Computed values

HgGa$_{4}$As$_{4}$S [Cm] | r2SCAN+rVV10 | incompressibility: 71 GPa
Zr2Ta3Si4 [P21/c] | r2SCAN meta-GGA | incompressibility: 189 GPa
LaAu$_{2}$ [Imma] | DFT (PBEsol) | incompressibility: 90 GPa
Cu$_{7}$Ag$_{2}$ [I4/mmm] | DFT-LDA | incompressibility: 173 GPa
MnCu$_{5}$ [C2/m] | r2SCAN meta-GGA | incompressibility: 145 GPa
Tl$_{3}$AgTe$_{2}$ [P2$_{1}$/c] | r2SCAN+rVV10 | incompressibility: 30 GPa
L10 TiIr | r2SCAN meta-GGA | incompressibility: 246 GPa
Ga2AlAsTe3 [P2221] | r2SCAN meta-GGA | incompressibility: 41 GPa
GdCu4In [F-43m] | r2SCAN meta-GGA | incompressibility: 113 GPa
Rb$_{7}$NbAs$_{4}$ [Pmn2$_{1}$] | r2SCAN+rVV10 | incompressibility: 17 GPa
Hf$_{2}$Ga$_{3}$C$_{4}$ [P6$_{3}$/mmc] | r2SCAN meta-GGA | incompressibility: 190 GPa
La3SnN [Pm-3m] | r2SCAN meta-GGA | incompressibility: 75 GPa
SrPrEuNbO$_{6}$ [P$\bar{1}$] | r2SCAN+rVV10 | incompressibility: 142 GPa
GdAuTe$_{2}$ [P$\bar{4}$2$_{1}$m] | r2SCAN+rVV10 | incompressibility: 49 GPa
MgNi$_{15}$Si$_{8}$O$_{32}$ [C2/m] | r2SCAN+U | incompressibility: 223 GPa
Y$_{4}$PtS$_{2}$ [R$\bar{3}$m] | r2SCAN+rVV10 | incompressibility: 75 GPa
TiGe$_{4}$O$_{10}$ [P$\bar{1}$] | r2SCAN meta-GGA | incompressibility: 248 GPa
ordered W$_{0.875}$Mo$_{0.125}$ [Im$\bar{3}$m] | DFT (PBEsol) | incompressibility: 319 GPa
K2SeO3 [P-3] | r2SCAN+rVV10 | incompressibility: 33 GPa
MgHf$_{4}$N$_{5}$ [I4/m] | DFT (PBEsol) | incompressibility: 259 GPa
CdPdAs4O12 [P-31m] | r2SCAN meta-GGA | incompressibility: 159 GPa
Zr$_{3}$PbC [Cmcm] | r2SCAN+rVV10 | incompressibility: 128 GPa
LiN$_{2}$ [P6$_{3}$/mmc] | r2SCAN meta-GGA | incompressibility: 56 GPa
U2Pt3Al [C2/m] | r2SCAN meta-GGA | incompressibility: 133 GPa